Calculated properties

SOGGA gives CrGaMn2 (Fm-3m) (remark: doubtful) a calculated energy gap of 0.0 eV.

r2SCAN+rVV10 gives Pb3Se5TeZn3 (P3m1) an E_f of -0.5 eV/atom.

PET-OMAD-S (machine-learned potential) predicts that CHfTi2 (P6_3/mmc) has an atomic volume of 15 Å³/atom.

DFT-HSE06 predicts that Ba2O6SSr (Fm-3m) has a Hill-averaged Poisson ratio of 0.281, a longitudinal sound velocity v_l (polycrystalline) of 5.927 km s⁻¹, a polycrystalline transverse sound velocity of 3.272 km s⁻¹ and a Debye characteristic temperature from elastic data of 455.2 K.

DFT-PBEsol gives Be3CdS3Se (R3m) (remark: doubtful) a mean clamped-ion dielectric constant of 6.214, a lattice thermal conductivity (κ_xx + κ_yy + κ_zz)/3 at 300 K of 4.393 W/(m·K), a κ_ph(300 K) perpendicular to the c axis of 6.089 W/(m·K), a lattice thermal conductivity parallel to c (300 K) of 1.001 W/(m·K), a Tr(κ_L)/3 at 300 K with zero isotopic mass variance of 4.435 W/(m·K) and a zero-frequency electronic refractive index (directional average) of 2.493.

optB88-vdW gives CoCu5 (P4/mmm) (+2.25% uniaxial strain along [001], other dimensions held) a N(E) within ~0.2 eV of E_F of 0.573 states/eV per atom, a spin polarisation near the Fermi level of -47.48 % and a largest atomic spin magnetic moment of 1.609 μB.

optB88-vdW predicts that ordered Sn0.25Ge0.75 (R3m) (+0.5% biaxial strain in the (0001) plane) has an atomic volume of 28 Å³/atom.

DFT-r2SCAN gives Ba3OS2 (P-3m1) an atomic volume of 29 Å³/atom.

DFT-PBEsol predicts that NiIn4 (Pm-3m) has a N(E) within ~0.2 eV of E_F of 0.534 states/eV per atom, a G_VRH of 19.66 GPa, an E_VRH of 53.18 GPa, an elastic constant C11 of 120.7 GPa, an elastic constant C12 of 29.80 GPa and an elastic constant C44 of 10.33 GPa.

DFT-PBEsol predicts that C4MoTaTi2 (P2/m) has a room-temperature resistivity of 32 μΩ cm.

HSEsol predicts that Ti2NbGe2Si4 (C222) has a calculated energy gap of 0.0 eV.

r2SCAN0+SOC predicts that B2O6PbSn (R-3) (+3% uniaxial strain along [0001], other dimensions held) has a calculated energy gap of 5.9 eV.

Measurements on unstrained MnPt3 (Cu3Au type, Pm-3m) find a saturation moment per atom of 1.01 μB (0 K, ordered state). LDA (VWN) predicts that Cu3Au-type MnPt3 (+2% biaxial strain in the (111) plane) has a net magnetization of 1.0 μB per atom.

SCAN predicts that ordered Sc0.5In0.5N (R-3m) has a hole eff. mass (directional harmonic avg.) of 0.419 m_e.

DFT (LDA) gives CsCl-type RhY a N(E) within ~0.2 eV of E_F of 0.524 states/eV per atom and a mean Fermi speed of 4.842 10⁵ m/s.

DFT-r2SCAN gives InNaSe3Zr (P2_1/m) an electron band mass of 0.87 m_e.

GFN1-xTB (tight binding) gives AsGa (P4_2/mnm) (+1.2% biaxial strain in the (001) plane) an E(ε) − E(0) of 2.036 meV per atom and a mean in-plane stress σ_∥ (positive = tensile) of 1.069 GPa.

vdW-DF2 predicts that F6Li2Sn (P-31m) has a calculated smallest valence-to-conduction band gap at the same k-point of 4.592 eV.

PET-OMat-S (machine-learned potential) gives Hf2NTi (Immm) an atomic volume of 16 Å³/atom.

DFT-HSE06 gives Ni2Sc2Sn (Cmmm) a calculated energy gap of 0.0 eV.

DFT-PBEsol predicts that C4Nb2SiTi (P3m1) (+2.4% uniaxial strain along [11-20]) has an atomic volume of 13 Å³/atom.

HSE12 predicts that A15 IrMo3 (-2% uniaxial strain along [111]) (remark: without LO-TO splitting) has an ω_max(Γ) of 231 cm⁻¹.

DFT (LDA) predicts that O2W (Fm-3m) (-1% biaxial strain in the (001) plane) has a calculated energy gap of 0.0 eV.

DFT-r2SCAN predicts that K2SF6 (Fm-3m) (remark: doubtful) has a hole eff. mass (directional harmonic avg.) of 4.728 m_e.